Relaxed structures from a DFT study of the gas-phase protolysis Rh(NH2)2F4 + NH3 → Rh(NH2)3F3 + HF

They can include metastable forms and fragments. Learned potentials proposed many of the starting structures.

A free molecule (4 F, 4 H, 2 N and 1 Rh atoms, quartet), relaxed in ωB97X-D3(BJ):
11
pbc="F F F"
Rh 0.254 -0.221 0.523
F -1.344 -1.214 0.588
F 1.372 -1.659 0.967
F 1.653 0.947 0.046
F 0.233 0.264 2.334
N 0.36 -0.837 -1.344
H 1.127 -0.562 -1.956
H -0.254 -1.565 -1.705
N -0.921 1.324 0.192
H -1.932 1.261 0.3
H -0.549 2.262 0.056

A free molecule (4 F, 4 H, 2 N and 1 Rh atoms, doublet), relaxed in ωB97X-D3(BJ):
11
pbc="F F F"
Rh -0.037 -0.334 -0.421
F -0.851 -1.457 0.85
F 0.937 -1.687 -1.273
F -1.397 -0.559 -1.719
F 0.801 1.09 -1.323
N -1.283 1.047 0.254
H -2.107 0.778 0.791
H -1.343 1.955 -0.207
N 1.45 -0.232 0.833
H 1.532 -0.886 1.61
H 2.297 0.285 0.605

A free molecule (4 F, 4 H, 2 N and 1 Rh atoms, quartet), relaxed in ωB97X-D3(BJ):
11
pbc="F F F"
Rh 0 0 0
F -1.523 -1.094 -0.155
F 0.373 -0.259 -1.826
F 1.443 1.201 0.129
F -0.294 0.152 1.852
N 1.151 -1.534 0.38
H 1.626 -2.05 -0.359
H 1.312 -1.868 1.329
N -1.151 1.534 -0.38
H -2.15 1.432 -0.552
H -0.789 2.486 -0.418

A free molecule (3 F, 6 H, 3 N and 1 Rh atoms, doublet), relaxed in ωB97X-D3(BJ):
13
pbc="F F F"
Rh 0.02 -0.072 0.147
F -1.423 -1.298 -0.307
F 1.423 1.216 0.545
F 1.209 -1.568 0.594
N -0.965 1.314 -0.652
H -1.805 1.113 -1.187
H -0.546 2.229 -0.8
N -0.512 -0.08 1.942
H 0.139 0.277 2.639
H -1.119 -0.83 2.264
N 0.958 -0.568 -1.528
H 0.684 -1.421 -2.014
H 1.937 -0.312 -1.642

A free molecule (3 F, 6 H, 3 N and 1 Rh atoms, quartet), relaxed in ωB97X-D3(BJ):
13
pbc="F F F"
Rh 0.296 -0.019 -0.064
F 0.196 -1.879 0.493
F 0.241 1.905 -0.344
F 2.225 -0.056 -0.128
N 0.404 0.409 1.872
H 0.497 -0.318 2.579
H 0.504 1.366 2.208
N 0.445 -0.429 -1.922
H -0.279 -0.576 -2.616
H 1.402 -0.511 -2.259
N -1.62 0.02 0.007
H -2.165 -0.797 0.272
H -2.145 0.885 -0.098

The products' complex (4 F, 7 H, 3 N and 1 Rh atoms, quartet), relaxed in ωB97X-D3(BJ):
15
pbc="F F F"
Rh -0.054 -0.501 0.297
F -1.637 -1.591 0.281
F 1.25 1.827 -1.667
F 1.025 -1.948 0.974
F 1.489 0.768 0.455
N -0.577 -0.02 2.135
H 0.028 0.495 2.773
H -1.438 -0.373 2.55
N -1.142 0.902 -0.469
H -0.743 1.7 -0.966
H -2.156 0.825 -0.493
N 0.618 -1.079 -1.421
H 1.129 -1.961 -1.423
H 1.479 1.457 -0.776
H 0.729 -0.502 -2.251

The reactants' complex (4 F, 7 H, 3 N and 1 Rh atoms, quartet), relaxed in ωB97X-D3(BJ):
15
pbc="F F F"
Rh -0.44 -0.016 0.141
F 0.568 -1.717 -0.036
F -2.16 -0.852 0.406
F -0.579 -0.046 -1.83
F 1.323 0.898 -0.008
N -0.289 -0.011 2.043
H 0.558 0.262 2.534
H -1.071 -0.309 2.622
N -1.383 1.631 0.255
H -0.975 2.528 0.006
H -2.371 1.633 0.494
N 1.759 -1.003 -1.718
H 2.176 -1.923 -1.761
H 2.071 -0.291 -1.037
H 0.812 -0.784 -2.112
